Computed values

Crystal	Case	Functional	Remark	q_B(reacting Hf, TS) from Bader charge analysis [e]	q_B(reacting Cl, TS) from Bader charge analysis [e]
clean (111) surface of copper	reaction HfCl4 → HfCl3* + Cl* at a full inhibitor layer of benzoic acid (bound by PhCOOH → C7H5O2* + ½ H2; 5.4 per nm²), less one molecule per cell,, simulation cell cross-section 1.48 nm²	r2SCAN+rVV10	the inhibitors move aside, over an unknown barrier	2.40	-0.57
clean (0001) surface of ruthenium	reaction HfCl4 → HfCl3* + Cl* at a full inhibitor layer of (dimethylamino)dimethyl(octyl)silane (bound by SiMe2(nOct)(NMe2) → SiC12H28N* + ½ H2; 1.9 per nm²), less one molecule per cell,, simulation cell cross-section 1.57 nm²	r2SCAN+rVV10	the inhibitors move aside, over an unknown barrier; the reference layer relaxed to a lower form	2.04	-0.58